Calculated properties

formula	case	method	remark	result
the reaction Rh(CH3CH(CH2)CH3)(PF3)2* + H* → Rh(PF3)2* + CH3CH(CH3)CH3* on Al/Rh-terminated RhAl(110)	-	rev-vdW-DF2	this method puts whole depositions too far uphill	surface reaction energy ΔE, each adsorbate in its own cell -0.83 eV
amorphous TiO2 with 4.1 OH/nm²	reaction O-H* + Ru(EtCp)2 → O-Ru(EtCp)* + EtCpH (Ru(EtCp)2 = bis(ethylcyclopentadienyl)ruthenium) at a full inhibitor layer of bis(dimethylamino)dimethylsilane (bound by SiMe2(NMe2)2 + H* → SiC4H12N* + C2H7N; 2.0 per nm²), less one molecule per cell,, 1.46 nm² supercell	rev-vdW-DF2//r2SCAN+rVV10	not checked against measurements; one patch of a glass that a learned potential made	adsorbed-product state energy with respect to the isolated reactants 0.10 eV; reaction energy from the separated reactants to the separated products 1.58 eV
clean C54-TiSi2(001) surface	reaction Ru(chd)(CO)3 → Ru(CO)3* + chd* (with further changes of bonds; Ru(chd)(CO)3 = tricarbonyl(1,3-cyclohexadiene)ruthenium), 1.57 nm² supercell	rev-vdW-DF2//r2SCAN+rVV10	not checked against measurements; other bonds change too; the slab has a lower form	adsorbed-product state energy with respect to the isolated reactants -2.59 eV
H2O* → OH* + H* on Mo(321)	-	optB88-vdW//rev-vdW-DF2	not checked against measurements	surface reaction energy ΔE, each adsorbate in its own cell -1.76 eV
the reaction CH2CN* → CH2* + CN* on Si-terminated TaSi2(10-12)	-	optB88-vdW//rev-vdW-DF2	not checked against measurements; the surface itself rearranges	surface reaction energy ΔE, each adsorbate in its own cell -0.06 eV
CHCHO* → CHCO* + H* on Rh(211)	-	optB88-vdW//rev-vdW-DF2	not checked against measurements	surface reaction energy ΔE, each adsorbate in its own cell -0.46 eV
(0001)-oriented Ru with a (2×2) superstructure of hcp-bound O (one O per four surface Ru atoms)	reaction Ru(dmbd)(CO)3 → Ru(dmbd)(CO)2* + CO* (Ru(dmbd)(CO)3 = tricarbonyl(2,3-dimethylbutadiene)ruthenium), 1.01 nm² supercell	r2SCAN+rVV10	not checked against measurements	adsorbed-product state energy with respect to the isolated reactants -3.82 eV
Mo(HF)NF4* dissociation to MoNF4* + HF* on β-Mo2N(001) (Mo/N termination)	-	RPBE//rev-vdW-DF2	this method puts whole depositions too far uphill	surface reaction energy ΔE, each adsorbate in its own cell -1.69 eV
reaction Me-amd* + O* → CH3NC(CH3)NCH2* + OH* on Ir(111)	Me-amd: N,N'-dimethylacetamidinate	rev-vdW-DF2	not checked against measurements	surface reaction energy ΔE, each adsorbate in its own cell -0.09 eV
a-AlN	reaction Al-N + HF → Al-F + H-N of one molecule with one Al-N bond, for one 1.99 Å Al–N linkage taken as typical, its attacked Al having 4 bonds to N and its outgoing N bridging 4 Al at 102°, 103° and 126° to the linkage	r2SCAN on r2SCAN+rVV10 geometries	the same calculation in r2SCAN+rVV10 missed its lab check on reaction energies; a learned potential made the glass; other bonds change too; the search is unsure in glasses with a metal; the molecule falls apart with no barrier	reaction energy relative to the gas-phase molecule and the pristine glass (negative = exothermic) -0.40 eV
the reaction CH2NH2* → CHNH2* + H* on Si-terminated TiSi(210) (axes b < c < a)	-	rev-vdW-DF2	not checked against measurements	surface reaction energy ΔE, each adsorbate in its own cell -0.16 eV
dissociation of SiClN(C(CH3)(NCH3))(CH3)* into Me-amd* and SiCl* on Si-terminated CoSi2(111)	Me-amd: N,N'-dimethylacetamidinate	optB88-vdW//rev-vdW-DF2	not checked against measurements	surface reaction energy ΔE, each adsorbate in its own cell 0.39 eV
Al(CH2CHCH2)_ads → Al_ads + CH2CHCH2_ads on Al/Ni-terminated NiAl(110)	-	optB88-vdW//rev-vdW-DF2	this method puts whole depositions too far uphill	surface reaction energy ΔE, each adsorbate in its own cell 0.81 eV
clean W(110)	reaction Mo(cht)(CO)3 → C10H7MoO3* + H* (by C-H scission; Mo(cht)(CO)3 = tricarbonyl(cycloheptatriene)molybdenum) at a full inhibitor layer of 3-hexyne (bound by hexyne → C6H9* + ½ H2; 3.4 per nm²), less one molecule per cell,, 1.48 nm² supercell	rev-vdW-DF2//r2SCAN+rVV10	not checked against measurements; no path to this product was searched; other bonds change too	adsorbed-product state energy with respect to the isolated reactants -2.88 eV
reaction cyclo[C(CH3)CH2CH2CHCH]* → MeCpH* + H* on Pt(111)	MeCpH: 1-methylcyclopentadiene	optB88-vdW//rev-vdW-DF2	not checked against measurements	surface reaction energy ΔE, each adsorbate in its own cell -0.14 eV
dissociation of adsorbed C2H2 into 2 adsorbed CH on the Si-terminated NbSi2(10-12) surface	-	RPBE//rev-vdW-DF2	not checked against measurements	surface reaction energy ΔE, each adsorbate in its own cell -0.22 eV
the reaction HF* → F* + H* on Al-terminated θ-CuAl2(001) precovered with 10.9 F per nm²	1.46 nm² cell	optB88-vdW//rev-vdW-DF2	not checked against measurements; the surface itself rearranges; the layer rearranges into a lower form than its reference; the layer has a lower arrangement that the search missed; the search may have missed a lower arrangement of the layer; may include a further rebuilding of the surface	surface reaction energy ΔE, each adsorbate in its own cell -1.86 eV
SiClF3* → SiF3* + Cl* on the Si-terminated (10-11) surface of hexagonal MoSi2	-	rev-vdW-DF2	not checked against measurements	surface reaction energy ΔE, each adsorbate in its own cell -0.83 eV
amorphous Al2O3 with 7.2 OH/nm²	reaction O-H* + SiMe2(NMe2)2 → O-SiMe2(NMe2)* + HNMe2 (SiMe2(NMe2)2 = bis(dimethylamino)dimethylsilane), 1.11 nm² supercell	HSE06-D3(BJ)//r2SCAN+rVV10	not checked against measurements; one patch of a glass that a learned potential made; the slab has a lower form	reaction energy from the separated reactants to the separated products -1.15 eV
amorphous Si2N2O with 1.7 NH2, 3.4 OH and 3.4 NH per nm²	reaction AsH3 → AsH2* + H* (with the H going to the surface's N or O, opening one of the surface's Si-N bonds), 1.18 nm² cell	rev-vdW-DF2//r2SCAN+rVV10	not checked against measurements; its edge-sharing tetrahedra may be unusually reactive; one patch of a glass that a learned potential made; the slab has a lower form	reaction energy with the products still adsorbed and the surface annealed, referenced to the separated reactants -0.12 eV
the reaction SiH4* → SiH3* + H* on Ni/Si-terminated NiSi(111) precovered with 2.6 Si per nm²	1.16 nm² cell	RPBE//rev-vdW-DF2	not checked against measurements	surface reaction energy ΔE, each adsorbate in its own cell -0.72 eV
hydroxylated m-ZrO2(-111) surface (4.5 bridging OH/nm²)	reaction O-H* + MoCl5 → O-MoCl4* + HCl at a full inhibitor layer of acetylacetone (enol) (bound by Hacac + OH* → C5H7O2* + H2O; 3.0 per nm²), 1.33 nm² supercell	rev-vdW-DF2//r2SCAN+rVV10	not checked against measurements	reaction energy from the separated reactants to the separated products 0.39 eV
a-Sc2O3	reaction Sc-O + H2O → Sc-OH + H-O of one molecule with one Sc-O bond, for one 2.14 Å Sc–O linkage taken as typical, its attacked Sc having 6 bonds to O and its outgoing O bridging 4 Sc at 97°, 98° and 118° to the linkage	r2SCAN on r2SCAN+rVV10 geometries	the same calculation in r2SCAN+rVV10 missed its lab check on reaction energies; a learned potential made the glass; other bonds change too; the search is unsure in glasses with a metal; the attacked bond doesn't fully break	reaction energy relative to the gas-phase molecule and the pristine glass (negative = exothermic) 1.74 eV
scission of surface-bound CCHCCHCO into surface-bound CHCCHC and CO on Co(0001)	-	r2SCAN+rVV10//rev-vdW-DF2	not checked against measurements; its magnetic state may differ from rev-vdW-DF2's	surface reaction energy ΔE, each adsorbate in its own cell -0.57 eV
CHOH* → HCO* + H* on Cu(111)	-	r2SCAN+rVV10//rev-vdW-DF2	not checked against measurements	surface reaction energy ΔE, each adsorbate in its own cell -0.35 eV
amorphous HfO2 with 6.7 OH per nm²	reaction O-H* + Hf(NMe2)4 → O-Hf(NMe2)3* + HNMe2 (Hf(NMe2)4 = tetrakis(dimethylamido)hafnium), 1.19 nm² cell	optB88-vdW//r2SCAN+rVV10	not checked against measurements; one patch of a glass that a learned potential made	adsorbed-product state energy with respect to the isolated reactants -3.09 eV; reaction energy from the separated reactants to the separated products -2.02 eV; energy required to desorb the gaseous product 1.08 eV
hydrogenated amorphous SiCN with 39 atomic percent hydrogen (simulated as Si36N22C28H54)	reaction Si-N + H2 → Si-H + H-N of one molecule with one Si-N bond, one scissile bond of 1.75 Å, selected for a low-energy TS, Si under attack linked to 2 N and 2 C, leaving-group N linked to 1 H and 2 Si at 108° and 115° to the scissile bond	PBE0-D3(BJ) on r2SCAN+rVV10 geometries	the same calculation in r2SCAN+rVV10 missed its lab check on reaction energies; the glass is a bond-switching model; the attacked bond doesn't fully break	reaction energy relative to the gas-phase molecule and the pristine glass (negative = exothermic) 0.65 eV
amorphous SiO2 with 4.1 OH per nm²	reaction O-H* + MoCl5 → O-MoCl4* + HCl at a full inhibitor layer of butylphosphonic acid (bound by BuPO3H2 + OH* → PC4H10O3* + H2O; 3.4 per nm²), less one molecule per cell,, 1.45 nm² cell	optB88-vdW//r2SCAN+rVV10	not checked against measurements; one patch of a glass that a learned potential made; the separated products may be too high; the slab has a lower form	reaction energy from the separated reactants to the separated products -0.77 eV
the reaction Ti(NH2)Br3* → Ti(NH)Br3* + H* on N/Ti-terminated TiN(100)	-	rev-vdW-DF2	this method puts whole depositions too far uphill	surface reaction energy ΔE, each adsorbate in its own cell 0.82 eV
*Co(CH2CHCH2)(CO)3 + *H → *Co(CO)3 + *CH3CHCH2 on the mixed Co/Si-terminated CoSi(100) surface	-	RPBE//rev-vdW-DF2	this method puts whole depositions too far uphill	surface reaction energy ΔE, each adsorbate in its own cell -2.16 eV
B–N bond cleavage in adsorbed BN, leaving B* and N*, on NiSi2(111) with Si termination	-	r2SCAN+rVV10//rev-vdW-DF2	not checked against measurements	surface reaction energy ΔE, each adsorbate in its own cell 2.49 eV
elementary step AlH3I* + TaI4* → TaHI4* + AlH2I* on Al-terminated Al3Ta(110)	-	RPBE//rev-vdW-DF2	this method puts whole depositions too far uphill	surface reaction energy ΔE, each adsorbate in its own cell -0.05 eV